{"compound": "trigonal ScPbIO6", "space_group": "P312", "method": "r²SCAN+rVV10", "E_form [eV/atom]": -1.74}
{"compound": "trigonal In2Au2Sn", "space_group": "P3m1", "method": "SCAN", "remark": "doubtful: it includes the strain energy of another functional's geometry", "E_form [eV/atom]": -0.12}
{"compound": "Zr3NbMg2C2", "space_group": "P3m1", "method": "WC", "remark": "doubtful: it includes the strain energy of another functional's geometry", "E_form [eV/atom]": -0.45}
{"compound": "hexagonal Ba3As2P", "space_group": "P-62m", "method": "rMS-RPBEl", "E_form [eV/atom]": -1.14}
{"compound": "orthorhombic ordered Ru2Si1.5Ge1.5", "space_group": "C222", "method": "DFT-PBEsol", "E_form [eV/atom]": -0.51}
{"compound": "cubic strontium iron niobate", "space_group": "Fm-3m", "method": "DFT (LDA)", "remark": "doubtful: it includes the strain energy of another functional's geometry", "E_form [eV/atom]": -2.97}
{"compound": "tetragonal PbCd4S5", "space_group": "I4/mmm", "method": "PET-OMat-S (machine-learned potential)", "E_form [eV/atom]": -0.49}
{"compound": "tetragonal CaPbMo2O8", "space_group": "I-4", "method": "DFT-HSE06", "E_form [eV/atom]": -2.20}